Calculated properties

tetragonal Ba1 Sb2 Sn1 [I$\bar{4}$2d] was studied in r2SCAN+rVV10, where its volume equals 38 Å³ per atom.
Within HSE06, La6O8(O2) [P-31m] is found to have a computed least direct gap of 4.95 eV and a computed band gap with spin-orbit coupling of 4.93 eV.
orthorhombic Ba1 Ga4 Te7 [Pmn2$_1$] was studied in r2SCAN+rVV10, where its bulk modulus equals 24 GPa.
orthorhombic S2 Se6 [Fddd] was studied in r2SCAN, where its volume equals 32 Å³ per atom.